DFT results

Task: estimate the r²SCAN result for orthorhombic CaI₂·H₂O (Imm2).
Answer: enthalpy of formation -1.43 eV/atom

Q: What does r2SCAN, without spin-orbit coupling, averaged at 300 K give for monoclinic Ca₃GeSe₂S₂ (Cm)?
A: The average effective mass of holes is 0.25 m₀.

Q: What does r²SCAN give for trigonal Cs₁₄Zr₇AsF₃₉ (P3)?
A: The total magnetic moment per atom is 0.00 μB/atom.

Task: estimate the r²SCAN result for TcAs (P-62c).
Answer: enthalpy of formation -0.12 eV/atom